DFT results

CAS2 (P-3, No. 147) by hybrid DFT (HSE06) -> E_f -3.12 eV atom⁻¹; vs observed: CaAl2Si2O8 (anorthite, P-1): formation enthalpy = -1012.5 kcal/mol (298 K)
HfNbTa2Ge2 (Cmcm, No. 63), external pressure of 10 GPa by hybrid DFT (HSE06) -> average volume per atom 16.8 Å³ per atom
Cu3TaS2Te2 (Cmm2, No. 35), -3% uniaxial deformation along [010] by DFT (r2SCAN) -> strain energy Es 4.256 meV per atom, uniaxial normal stress (compression negative) -1.936 GPa
LaYCu2Al6 (Amm2, No. 38) by MACE-MPA-0 (machine-learned potential) -> average volume per atom 19.0 Å³ per atom
In2Ti2O7 (C2/m, No. 12), -3% (001) biaxial strain by DFT-PBEsol (remark: without LO-TO splitting) -> highest-frequency Γ mode without LO–TO splitting 903 1/cm
Mg2Zn3Te5 (I-4m2, No. 119) by DFT-PBEsol (remark: without LO-TO splitting) -> highest-frequency Γ mode without LO–TO splitting 300 1/cm
SbB3O6 (C2, No. 5) by DFT-PBEsol -> average volume per atom 11.1 Å³ per atom
Ag3Bi (Pmmn) by hybrid DFT (HSE06) -> average volume per atom 20.8 Å³ per atom
Si3C2Ge (Cm, No. 8) by optPBE-vdW -> theoretical bandgap energy 0.00 eV
cobalt monoboride (P63/mmc, No. 194), using the PtB cell parameters by revTPSS -> total magnetic moment per atom 0.00 μB/atom
hexagonal barium bromide by MACE-MPA-0+D3(BJ) (machine-learned potential) -> E_f -2.55 eV atom⁻¹; vs observed: BaBr2 (Pnma): formation enthalpy = -757.3 kJ/mol (298 K)
MgHgSe2 (Pmn21) by SevenNet-l3i5 (machine-learned potential) -> average volume per atom 26.7 Å³ per atom